{"formula": "amorphous indium gallium oxide with an atomic In:Ga ratio of 1:2", "case": "Ga atom (bonded to 6 O; 3.50 Å from the defect) at an O vacancy (charge +2; the missing O was bonded to 1 In and 2 Ga; nearest metals Ga at 1.8 Å, Ga at 2.2 Å, In at 2.7 Å, Ga at 3.5 Å and Ga at 3.5 Å)", "xc": "DFT-r2SCAN", "remark": "such values missed their lab check; a learned potential made the glass; includes a lasting rearrangement of the glass", "gallium-71 quadrupolar coupling C_Q [MHz]": -23.6, "ηQ": 0.09}
{"formula": "amorphous form of InGaZnO4", "case": "Ga atom (bonded to 4 O; 3.67 Å from the defect) at interstitial H (charge -1; as H on metal; nearest metals Zn at 1.7 Å, Zn at 1.8 Å, Ga at 3.0 Å, Ga at 3.0 Å and Zn at 3.2 Å)", "xc": "DFT-r2SCAN", "remark": "such values missed their lab check; a learned potential made the glass; usually not the lowest form at this charge", "gallium-71 quadrupolar coupling C_Q [MHz]": -11.9, "ηQ": 0.18}